Computed values

* the reaction Mo((CH3)3CN)2(N(CH3)2)2(g) + 12 H2O(g) → Mo(s) + 12 CO(g) + 27 H2(g) + 2 N2(g): ωB97M-V with measured sublimation enthalpies (remark: this method missed its lab check) ΔH_298K for the reaction 17.55 eV
* amorphous SiO2 with 4.1 OH per nm², reaction O-H* + MoO2Cl2 → O-MoO2Cl* + HCl at a full inhibitor layer of trimethoxy(phenyl)silane (bound by SiPh(OMe)3 + H* → SiC8H11O2* + CH4O; 2.1 per nm²), 1.45 nm² cell: r2SCAN+rVV10 (remark: one patch of a glass that a learned potential made; the slab has a lower form) Bader charge of the reacting O atom at the transition state -1.42 e, Bader charge of the reacting H atom at the transition state 0.49 e, Bader charge of the reacting Mo atom at the transition state 2.61 e, Bader charge of the reacting Cl atom at the transition state -0.53 e
* Al2O3 (amorphous), reaction Al-O + H2 → Al-H + H-O of one molecule with one Al-O bond, at one 1.78 Å bond picked as typical, with the attacked Al bonded to 5 O, and the leaving O to 3 Al at angles of 129° and 136° to the bond: r2SCAN on r2SCAN+rVV10 geometries (remark: barely checked against measurements; a learned potential made the glass; other bonds change too; probably about 0.2 eV too low, to judge by coupled cluster on molecules; the search is unsure in glasses with a metal; the attacked bond doesn't fully break; a higher saddle may lie on the way) energy of the transition state with respect to the separated reactants (free molecule and glass) 3.06 eV, Ea (from the molecule's lowest state next to the bond) 2.66 eV
* WF6 adsorbed on hydroxylated monoclinic HfO2(-111), with 2.3 terminal OH and 2.3 bridging OH per nm², coverage 0.76 per nm², intact: r2SCAN+rVV10 adsorption-induced deformation energy of the surface 3.01 eV, distortion energy of the adsorbate, E_dist,ads 5.58 eV, interaction energy between the deformed adsorbate and the deformed surface -11.33 eV, change in nonlocal dispersion energy on adsorption -0.56 eV
* aqueous complex formation ([Ni(H2O)6]^2+ + C6H12NO4^- = [Ni(C6H12NO4)(H2O)2]^+ + 4 H2O), ligand, in any protonation state: bicinate: r2SCAN-D4/SMD//B3LYP-D4 with no outer waters (remark: the same calculation in ωB97M-V/SMD missed its lab check; the method's mean absolute error on like measurements is 8.8 log units) log10 of the association constant at 25 °C 18.0
* β-Si3N4(0001) with surface densities of 6.0 nm⁻² for NH2 and 6.0 nm⁻² for NH, band of the N-H stretch of hydrogen-bonded NH bonded to two Si (one mode per cell) at the reacting site after the step N-HfCl3* + NH3 → N-HfCl2(NH2)* + HCl (earlier: HfCl4 binds at N-H and loses Cl as HCl), 1.5 nm² cell: rev-vdW-DF2 (remark: not checked against measurements; the product may have lower forms) surface-normal component of the infrared intensity per cell 42 km/mol
* In(OH)2(H2O)–PH2 in an aqueous environment, before any attack on the bond shown by the dash: ωB97M-V/SMD//B3LYP-D4 In–P(leaving group) Wiberg bond index 0.90, central In atomic charge (IAO) 1.38 e, net atomic charge of the leaving P from IAO population analysis -0.27 e, HOMO level -9.118 eV, lowest virtual orbital energy εL (possibly a diffuse state) 0.240 eV
* amorphous InGaZnO4 with a low mass density of 5.53 g cm⁻³, O atom (bonded to 1 In, 1 Ga and 1 Zn; 2.69 Å from the defect) at an O vacancy (charge 0; the missing O was bonded to 2 In and 1 Ga; nearest metals Ga at 1.8 Å, In at 1.8 Å, In at 2.7 Å, Ga at 2.9 Å and Zn at 3.3 Å): HSE06 on r2SCAN geometries (remark: such values missed their lab check; a learned potential made the glass) ¹⁷O NMR quadrupolar coupling parameter C_Q -2.77 MHz